Calculated properties

Calculations on BaSi₂ (barium disilicide) (space group I4₁/amd) with DFT-r2SCAN yield a resistivity ρ at 300 K of 66.2 micro-ohm cm.
Calculations on Al₅N₂PAs₂ (space group R3m) with PET-OMAD-S (machine-learned potential) yield a lowest Γ-point phonon frequency excluding acoustic modes (imaginary reported as negative) of 49.10 cm^-1.
Calculations on HfMoSe2Te2 (space group P-6m2) (on the lattice of TiMoSe2Te2) with DFT-HSE06 yield a calculated band gap of 0.00 eV.
Calculations on Li₂PbGeSeS₃ (space group Cm) with M06-SX (remark: doubtful: it includes the strain energy of another functional's geometry) yield a formation energy referenced to the I-42m phases of Li₂PbGeSe₄ and Li₂PbGeS₄ of 2.847 meV per atom.
Calculations on CaLaCeZn (space group I4/mmm) with DFT-HSE06 (remark: doubtful: it relaxed to a cell whose proportions differ from the given one's by over 8%) yield a calculated band gap of 0.00 eV.
With SevenNet-l3i5 (machine-learned potential), we obtain for Hf₂Pt₂ZnHg (space group C2/m) (biaxial ε∥ = -0.8%, (001) plane) an E_strain of 1.048 meV per atom and a mean in-plane normal stress in the tension-positive convention of -1.137 GPa.
Calculations on AuIn (space group P6₃/mmc) with vdW-DF2 (remark: doubtful: it relaxed to a cell whose proportions differ from the given one's by over 8%) yield a volume of 26.9 Å3/atom.
Calculations on CsNaAuBi (space group Ama2) with DFT-PBEsol yield a volume of 37.1 Å3/atom.